First-principles data

C$_{16}$H$_{18}$CuO$_{10}$ (P$\bar{1}$, #2) by r²SCAN+rVV10 -> T$_{CW}$ -0.18 K
CsYCoCl$_{6}$ (C2, #5) by r²SCAN+U+rVV10 -> T$_{CW}$ -0.64 K
Mg$_{2}$Al$_{3}$CrS$_{8}$ (R$\bar{3}$m, #166) by r2SCAN -> T$_{CW}$ -25 K
CsAgCoCl4 (P21/m) by r²SCAN+U+rVV10 -> T$_{CW}$ -4.5 K